Within rev-vdW-DF2, Si/Ti-terminated TiSi(210) with O at the transition state for inward diffusion (axes b < c < a, the most weakly bound atom of an adsorbed layer of 5.1 O atoms/nm² (5 per cell), with the others left on the surface, between its most stable site up to 2.15 Å deep and that 2.15 to 4.3 Å deep) is found to have a perpendicular height of oxygen measured from the outermost atoms of the clean surface of -2.95 Å, a shortest O–Si distance of 1.68 Å, a shortest O–Ti distance of 1.92 Å, a distance between O and its nearest O neighbour in the adsorbed layer of 3.77 Å and an atoms-in-molecules (AIM) charge of oxygen of -1.51 e.
Within PBEsol, vacancy-compensated Ho-doped Hf$_{0.5}$Zr$_{0.5}$O$_2$ (monoclinic, P21/c) with 18.8% Ho on cation sites and 4.69% vacancies on O sites (stress-free, one quasi-random Hf13Zr13Ho6O61 cell) (remark: not checked against measurements; 4f levels left out) is found to have a calculated energy band gap (counting any defect levels) of 3.65 eV.
Within HISS, C on O's site near the interface of amorphous SiO2 on amorphous InGaZnO4 (6.4 Å into the amorphous InGaZnO4 from interface 2) (remark: one site in one model; a metastable level in HSE06; includes a wider rearrangement of the stack; an unsure charge correction; the same calculation in HSE06 missed its lab check) is found to have a +3/+2 CTL referenced to the VBM of amorphous InGaZnO$_4$ of 2.33 eV.
The reaction Si-O + H2 → Si-H + H-O of one molecule with one Si-O bond in amorphous SiO2 of ordinary density, built by bond switching (at one 1.62 Å bond picked for a low transition state, with the attacked Si bonded to 4 O, and the leaving O to 2 Si at an angle of 122° to the bond, at the transition state) was studied in r2SCAN+rVV10 (remark: the glass is a bond-switching model; the attacked bond doesn't fully break), where its net atomic charge on the attacked Si (Bader) equals 3.21 e, its net Bader charge on the departing O equals -1.54 e, its net Bader charge on the reacting molecule's attacking H equals -0.57 e and its Bader charge of the transferred hydrogen equals 0.55 e.
SiH4 adsorbed on Si-terminated CoSi2(111) precovered with 4.0 (Cp) per nm² (1.49 nm² cell) was studied in rev-vdW-DF2 (remark: the layer has a lower arrangement that the search missed), where its net Bader charge of the adsorbate equals 0.00 e, its ΔΦ$_{ads}$ equals 0.03 eV and its largest harmonic frequency of the adsorbed species equals 2191 cm^-1.
Within ωB97M-V/SMD//B3LYP-D4, the aqueous cleavage of the Hf-O bond of Hf(OH)3-OHf(OH)3 (a cluster model of HfO2) by HO2⁻ (keeping its O-O bond) (3 further explicit waters, etchant at 1 mol/L, a path on which the metal first binds the new group) (remark: this method missed its lab check; the metal has fewer neighbors than in many solids, so may react far more easily than its film; the metal may hold too few waters; ωB97M-V's barriers on metals are below measured ones; forms with a further bridge, which can be much lower, were left out) is found to have a contribution of implicit solvation to the free energy of activation at 25 °C of 18.2 kJ/mol, a ZPE contribution to ΔG‡ at 25 °C of -3.3 kJ/mol, a thermal enthalpy term in the activation free energy at 25 °C of -1.8 kJ/mol and a -TΔS term in the Gibbs free energy barrier at 25 °C of 0.7 kJ/mol.
Within ωB97M-V/SMD//B3LYP-D4, the aqueous cleavage of the Sn-O bond of Sn(OH)3-OSn(OH)2CH3 (a cluster model of a tin-oxo resist) by HF (3 further explicit waters, etchant at 1 mol/L, an alternative to the lowest path found, a path on which the metal first binds the new group) (remark: this method missed its lab check; the metal has fewer neighbors than in many solids, so may react far more easily than its film; the metal may hold too few waters; ωB97M-V's barriers on metals are below measured ones; forms with a further bridge, which can be much lower, were left out) is found to have a largest free energy barrier at 25 °C measured from the reactants or any preceding minimum of 38.0 kJ/mol.
A Ga atom (bonded to 5 O; 2.34 Å from the defect) at interstitial H (charge +1; as a hydroxyl; nearest metals Ga at 2.3 Å, Ga at 2.4 Å, In at 2.5 Å, Ga at 3.0 Å and In at 3.0 Å) in In-Ga-O in the amorphous phase (In:Ga at. ratio 1:2) was studied in LAK on r2SCAN geometries (remark: such values missed their lab check; a learned potential made the glass), where its quadrupole interaction constant C_Q of the ⁷¹Ga nucleus equals 15.7 MHz.
Within PBEsol ΔSCF on r2SCAN+rVV10 geometries, a Cl atom (bonded to Cl, and to Hf of the surface) of intact adsorbed Cl2 on fluorinated monoclinic HfO$_2$(001) surface with 7.6 bridging F atoms per nm² (coverage 0.95 per nm²) (remark: not checked against measurements; one of several forms of this termination; the surface is metastable, as it has a lower form; less sure, as electrons probably drifted into a level that the hole pulls down) is found to have a Cl 2p3/2 binding energy shift relative to Cl bonded to Cl in gas-phase Cl$_2$ of -1.14 eV.
GaSb (F$\bar{4}$3m) (in shear on (111) along [-1-12], other stresses relaxed) was studied in r2SCAN (remark: on a k-mesh that may miss the band edges), where its calculated E$_g$ at 0% strain in shear equals 0.38 eV, its calculated E$_g$ at 1.4% strain in shear equals 0.34 eV, its calculated E$_g$ at 3.5% strain in shear equals 0.27 eV, its calculated E$_g$ at 7% strain in shear equals 0.17 eV, its calculated E$_g$ at 10.5% strain in shear equals 0.00 eV and its calculated E$_g$ at 14% strain in shear equals 0.00 eV.
An arsenic-for-oxygen substitution (AsO) in wurtzite ZnO (net spin 0 μB at charge +5 and 1 μB at charge +4, in a metastable form at charge +5) was studied in HSE06 (remark: it has rearranged away from the named sites; one charge is never the lowest (negative U); the same atoms are lower as another defect; an unsure charge correction; one vibration describes it poorly; such values missed their lab check), where its S$_{HR}$ in charge state +5, from the geometry of charge state +4 equals 60, its ħΩ (charge +5, +5/+4 configuration coordinate) equals 37 meV and its ħΩ (charge +4, +5/+4 configuration coordinate) equals 17 meV.
Randomly distributed Al vacancies in NiAl$_3$ (Pnma) (6.2 per 100 lattice sites, or 8% of the Al sites, atoms at rest, averaged over directions) was studied in LDA + Kubo-Greenwood on PBEsol geometries (remark: the lattice partly rebuilt itself on relaxing; a cell changed shape, which a film might not allow; not fully relaxed), where its residual (zero-temperature) resistivity equals 40.5 μΩ-cm and its residual resistivity per unit defect concentration equals 6.5 μΩ cm per % of sites.
H$_3$O⁺-assisted Si–O bond cleavage by H$_3$PO$_4$ in the low-k organosilicate cluster model Si(CH$_3$)(OH)$_2$-OSi(OH)$_3$ in aqueous solution (3 further explicit waters, etchant at 1 mol/L, its parts already together, associative path) was studied in PBE0-D3(BJ)/SMD//B3LYP-D4 (remark: this method missed its lab check), where its relative Gibbs energy of the post-reaction complex (25 °C, separated reactants as zero) equals 21.2 kJ/mol.
Within r2SCAN, oxygen interstitial close to the amorphous HfO$_2$/amorphous InGa$_3$Zn$_2$O$_8$ interface (0.3 Å into the amorphous InGa3Zn2O8 from interface 1, bonded to 1 O + 2 Zn at charge +1, bonded to 2 Hf + 2 Zn at charge -2) (remark: one site in one model; the glass itself may hold the carrier; includes a wider rearrangement of the stack; the same calculation in HSE06 missed its lab check) is found to have a 0/-2 CTL referenced to the VBM of amorphous InGa$_3$Zn$_2$O$_8$ of 1.11 eV.
An O atom (bonded to 1 In, 2 Ga and 1 Zn at 1.89 to 2.53 Å) in amorphous oxide with a metal composition of In:Ga:Zn = 2:1:3 (defect-free, quenched sample 6) was studied in r2SCAN (remark: such values missed their lab check; a learned potential made the glass), where its C_Q (e²qQ/h) of ¹⁷O equals -4.22 MHz and its η (EFG) equals 0.60.
Within DD-PBE0 on HSE06 geometries, a calcium-for-aluminum substitution complexed with hydrogen in an interstitial position (Ca$_{\mathrm{Al}}$–H$_{\mathrm{i}}$) in alpha-Al$_2$O$_3$ (R$\bar{3}$c) (charge +2, spin 1, about C1 symmetry) is found to have a net spin magnetization summed over all Al sites of -0.04 electrons, a net spin magnetization summed over all Ca sites of 0.03 electrons, a net spin magnetization summed over all H sites of 0.00 electrons and a net spin magnetization summed over all O sites of 2.01 electrons.
Within ωB97X-D3(BJ), an intermediate of the gas-phase ligand exchange RhCl(CO)2 + Ga(CH3)3 → Rh(CH3)(CO)2 + Ga(CH3)2Cl (singlet, with both the old and the new bonds) is found to have a Rh-Cl bond length (bond that breaks during the reaction) of 2.40 Å, a MBO(Rh–Cl) for the bond broken during the reaction of 0.56, a Ga-C bond length (bond that breaks during the reaction) of 2.32 Å, a MBO(Ga–C) for the bond broken during the reaction of 0.36, a d(Rh–C) for the bond formed by the reaction of 2.18 Å and a Mayer bond order (MBO) of the Rh–C bond created during the reaction of 0.65.
The etch step (*N)2(*NH)SiF + HF(g) + HF(g) → (*N)(*NH)SiF2 + *NH + HF(g) (HF breaking the Si-N back bond (to *N), with a second HF as the proton's relay) on amorphous Si$_3$N$_4$ surface terminated with 4.3 NH$_2$ and 4.3 NH per nm² (at the Si that starts bonded to F at 1.61, N at 1.70, N at 1.78 and N at 1.82 Å, whose 1.78 Å bond breaks, 1.16 nm² cell) was studied in rev-vdW-DF2//r2SCAN+rVV10 (remark: not checked against measurements; a better way to the gas may need less; its edge-sharing tetrahedra may be unusually reactive; one patch of a glass that a learned potential made; one site of one small amorphous model; the surface is metastable, as it has a lower form), where its E$_{des}$ of the gaseous product equals 0.52 eV.
the reactant complex of the gas-phase ligand exchange TaCp(CO)4 + Al(CH3)3 → Ta(CH3)(CO)4 + Al(CH3)2Cp (singlet) was studied in PW6B95-D3(BJ)//ωB97X-D3(BJ) (remark: not checked against measurements), where its relative enthalpy at 298 K (vs. separated reactants) equals -35.0 kJ/mol.
Within r2SCAN-D4/SMD//B3LYP-D4 with no outer waters, the aqueous conversion of [Bi(C2H3O2)(OH)(H2O)4]⁺ (pentagonal pyramidal, singlet, ligand bound by 1 carboxyl O) to [Bi(C2H3O2)(OH)(H2O)3]⁺ (pentagonal pyramidal, singlet, ligand bound by 2 carboxyl O) (balanced by liquid water; ligand, in any protonation state: acetate) (remark: not checked against measurements) is found to have a Gibbs energy change under standard-state conditions at 25 °C of -10.4 kJ/mol.
An O atom (neighbours Ga at 1.88 Å (which has 5 O), Ga at 1.91 Å (5 O), Ga at 1.95 Å (5 O)) in In-Ga-O in the amorphous phase (In:Ga at. ratio 1:5) (defect-free, quenched sample 2, 1 eV broadening, energy scale calibrated to ZnO's measured peak) was studied in r2SCAN with a full core hole (remark: such values missed their lab check; a learned potential made the glass), where its rising-edge energy at 0.25 Mb in the O K-edge absorption spectrum equals 532.49 eV, its centre of gravity of the oxygen K-edge X-ray absorption spectrum over 528–548 eV equals 539.05 eV, its X-ray absorption peak energy E$_p$ (O K edge, 1st of 4 peaks) equals 534.1 eV, its photon energy of O K-edge absorption peak 2 of 4 equals 536.9 eV, its position of the 3rd of 4 oxygen K-edge X-ray absorption peaks equals 540.7 eV and its 4th peak energy in O K-XANES (of 4 peaks) equals 544.8 eV.
the reaction AlCl* + H* → Al* + HCl* on Al/Ru-terminated RuAl(110) was studied in harmonic transition-state theory on r2SCAN+rVV10//rev-vdW-DF2 (remark: the same calculation in rev-vdW-DF2 missed its lab check on barriers; the path's real top is probably higher; only an estimate, as no saddle converged; the slab's lower magnetic state isn't used), where its log10 of the site-normalized forward rate constant in s⁻¹ at unit coverages, 200 °C equals -13.8, its log10 of the site-normalized forward rate constant in s⁻¹ at unit coverages, 300 °C equals -8.8, its log10 of the site-normalized forward rate constant in s⁻¹ at unit coverages, 400 °C equals -5.3 and its log10(k$_{rev}$/s⁻¹) at 300 °C, per site at unit coverages equals 10.1.
Within ωB97M-V/SMD//B3LYP-D4, the aqueous cleavage of the Ta-N bond of TaO(OH)2-NHTaO(OH)2 (a cluster model of the oxidised surface of a nitride of Ta) by HO2⁻ (keeping its O-O bond) (3 further explicit waters, etchant at 1 mol/L, a path on which the metal first binds the new group) (remark: this method missed its lab check; includes the metal's uptake of water; the metal may hold too few waters; forms with a further bridge, which can be much lower, were left out) is found to have a TS4 Gibbs energy ΔG referenced to the separate reactants at 25 °C (Ta–N bond rupture) of -145.3 kJ/mol and a relative Gibbs energy of the post-reaction complex (25 °C, separated reactants as zero) of -207.8 kJ/mol.
Within r2SCAN, the Mn-N pair (Mn on Cu's site and interstitial N) in CuAl2 (I4/mcm) (θ phase structure, 96-site supercell, 5.69 Å apart, sharing no host neighbours, N beside 4 Al) is found to have a V$_{rel}$(pair) − ΣV_rel(isolated defects) of 0.3 Å³, a maximum host-atom displacement of 0.17 Å, a QTAIM atomic charge q(Mn) of -1.88 e, a minimum Mn-Cu distance of 2.41 Å, a Mn off-site displacement of 0.03 Å and a QTAIM atomic charge q(N) of -2.41 e.
Within r2SCAN on HSE06 geometries, an aluminum-for-gallium substitution complexed with a manganese-for-gallium substitution (AlGa–MnGa) in α-GaN (charge +1, spin 3/2, about C1 symmetry, nucleus: Ga with 4 N at 1.93 to 1.95 Å, 3.24 Å from the atom with the most spin) is found to have a ⁶⁹Ga quadrupolar coupling constant C$_Q$ of 7.65 MHz and a spin-up minus spin-down electron count in the atom's Voronoi cell of 0.015 electrons.
layered hexagonal phase of ZnO with germanium on 4.17% of the cation sites and a compensating cation-vacancy concentration of 4.17% of those sites, constrained to stay flat (stress-free, one quasi-random Zn44Ge2O48 cell) was studied in r2SCAN+rVV10 (remark: not checked against measurements), where its unit-cell dimension a equals 3.407 Å and its unit-cell dimension along the c axis equals 4.434 Å.
An O atom (bonded to 1 In and 3 Zn; 3.03 Å from the defect) at interstitial H (charge -1; as H on metal; nearest metals Zn at 1.7 Å, Zn at 1.7 Å, Zn at 1.9 Å, Zn at 3.1 Å and Zn at 3.2 Å) in In-Zn-O in the amorphous phase (In:Zn at. ratio 1:5) was studied in LAK on r2SCAN geometries (remark: such values missed their lab check; a learned potential made the glass; usually not the lowest form at this charge), where its C_Q (e²qQ/h) of ¹⁷O equals 1.64 MHz.
the F⁻-assisted reaction SiF$_3$-OSiH$_3$ + H2O (aq, Si-O cleavage, SiO$_2$ cluster model) (3 further explicit waters, etchant at 1 mol/L, an alternative to the lowest path found, associative path) was studied in ωB97M-V/SMD//B3LYP-D4 (remark: this method missed its lab check; rough, as a constrained structure stands in for a saddle), where its largest free energy barrier at 25 °C measured from the reactants or any preceding minimum equals 43.9 kJ/mol.
The reaction NH3(g) → NH2* + H* (dissociative adsorption; NH2 goes to the In atom and H to the N atom) at two bonded surface atoms (bare In and bare N) on clean GaN (10$\bar{1}$0) (1.32 nm² cell) was studied in r2SCAN+rVV10, where its new N-In bond length in the product equals 2.06 Å and its new H-N bond length in the product equals 1.02 Å.
An In atom (neighbours O at 2.04, 2.12, 2.12, 2.19 and 2.19 Å; nearest metal Ga at 3.17 Å; 1.83 Å from the defect) at an O vacancy (charge +2; the missing O was bonded to 2 In and 2 Zn; nearest metals In at 1.8 Å, Zn at 2.0 Å, Zn at 2.3 Å, In at 3.0 Å and Ga at 3.3 Å) in amorphous oxide with a metal composition of In:Ga:Zn = 2:3:1 was studied in r2SCAN ΔSCF (remark: not checked against measurements; a learned potential made the glass; without the cell's charged background, about 0.2 eV higher per unit of positive charge), where its In 3d XPS binding energy shift vs. the mean over In atoms in the defect-free film equals -0.25 eV.
Cl on O's site in monoclinic ZrO2 (P21/c) (charge +3, on the O site with 3 Zr at 2.05 to 2.16 Å, atom: Cl with 2 O at 1.80 to 2.10 Å and 5 Zr at 2.50 to 3.30 Å, part of the defect) was studied in r2SCAN (remark: metastable, as the same atoms form a lower defect), where its net Bader charge on Cl in the ground state equals 0.01 e.
a Si dangling-bond defect with O_3 back-bonding near the interface of nitrided SiO$_2$ on Si$_{0.75}$Ge$_{0.25}$(110) under strain to Si (6.1 Å into the amorphous SiO2 from interface 1, total charge 0, reaction: Si• + HF → Si-F + H) was studied in r2SCAN (remark: one path at one site in one model; the released atom ends up bonded, not free; the reactants have a lower arrangement; not checked against measurements), where its initial-state energy on the reaction path, measured from the bare neutral dangling bond and isolated HF equals -0.30 eV.